Computed values

## clean (110) surface of GaAs, surface As atom (bonded to 3 Ga, and to F of the adsorbate; 0.4 Å below the adsorbate-free surface's top heavy atom) beside reacted F2 (split into F (on As) and F (on Ga)), surface concentration Γ = 0.74 nm⁻²
r²SCAN ΔSCF on r²SCAN+rVV10 geometries results
remark: its lab check passed, but had no case like this; other products may be lower
binding energy offset of the arsenic 3d5/2 photoemission peak from the substrate's own peak: 1.36 eV
initial-state As 3d5/2 chemical shift referenced to the substrate signal: 1.08 eV
relaxation contribution to the As 3d5/2 chemical shift with respect to the substrate peak: 0.28 eV

## bare Si0.5Ge0.5(100), with buckled dimers (p(2×2)), As atom (bonded to 3 H, and to Si of the surface) of intact adsorbed AsH3, coverage 0.82 per nm²
PBEsol ΔSCF on r²SCAN+rVV10 geometries results
remark: not checked against measurements; one random arrangement of the alloy; at best metastable, as a reacted form is lower
As 3d5/2 CLS relative to As coordinated to 3 H in an isolated AsH3 molecule: -0.66 eV